Au3Cu2 [P-3m1], +3.6% uniaxial strain along [11-20]
functional: BEEF-vdW
volume per atom: 18 Å³ per atom

Ca2Cu3PdGe2P2 [C2], +1.6% biaxial strain in the (001) plane
functional: r2SCAN
unit cell dimension a: 5.831 Å
b: 10.25 Å
cell parameter along the c axis: 5.667 Å
crystallographic density D_x: 5.730 g/cm³
mean nearest-neighbour (NN) spacing: 2.537 Å
shortest Cu nearest-neighbour distance: 2.388 Å

As2BIn3P2 [Cmm2]
functional: r2SCAN+D4
effective mass of electrons: 0.24 m_e

GePtTe [Pca21]
functional: PBEsol
incompressibility: 125 GPa

KOS2V2 [P4/mmm], under biaxial strain of +0.8% in the (001) plane
functional: PBEsol
strain along the (001) plane normal: -0.458 %

intermetallic MgAu5Ag2 [I4/mmm], under biaxial strain of +1.5% in the (100) plane
functional: EAM (force field)
E(ε) − E(0): 1.490 meV atom⁻¹
direction-averaged in-plane stress σ_ip (positive for tension): 0.855 GPa

IO6SrTl [P312], uniaxial [1-100] strain of -1%
functional: PBEsol
E(ε) − E(0): 0.515 meV atom⁻¹
uniaxial stress (tension positive): -0.973 GPa

copper tin bismuth antimonide Cu6Sn2BiSb [P-6m2]
functional: OFR2
remark: doubtful
k at 589 nm: 4.479